Simulation summary

r2SCAN+rVV10 predicts that La2NiSe [Cmcm] has a Fermi-level DOS projected onto La 5d orbitals (per eV per La atom) of 0.79, a Fermi-level DOS projected onto La 4f orbitals (per eV per La atom) of 0.089, a Fermi-level DOS projected onto Ni 3d orbitals (per eV per Ni atom) of 0.29 and a Fermi-level DOS projected onto Se 4p orbitals (per eV per Se atom) of 0.045.